Simulation summary

## WMoS3Se (Cm), sheet, 2 layers
PET-OMat-S+D3(BJ) (machine-learned potential) results
cleaving energy: 0.54 J/m²

## rhombohedral La2TeI2 (R-3m), atomically thin sheet, 1 layer
vdW-DF-cx results
cleaving energy: 0.28 J/m²